Formula & Symmetry & Case & Functional & Remark & Result \\
\hline
Al & Fm-3m & vacancy-mediated K diffusion, Al-site substitutional–vacancy pair, vacancy also on the Al site & RPBE on r2SCAN geometries & not checked against measurements & migration barrier in all three dimensions 0.86 eV; energy of the highest solute–vacancy exchange transition state above the lowest-energy solute–vacancy pair 0.86 eV; vacancy–solute binding energy, positive for attraction 0.79 eV \\
TiSi₂ & Fddd & Re hopping between interstitial positions, lattice parameters a < b < c & PBEsol on r2SCAN geometries & not checked against measurements & migration barrier Em (∥ [1-10]) 1.05 eV; migration barrier in all three dimensions 1.08 eV; dissolution energy of Re at the rate-limiting saddle point (reference: bulk rhenium) 4.16 eV; relative energy of the true interstitial configuration, referenced to the most stable configuration with the atom on a host site 0.24 eV; interstitial migration energy Em along a path that never takes a substitutional site 0.83 eV \\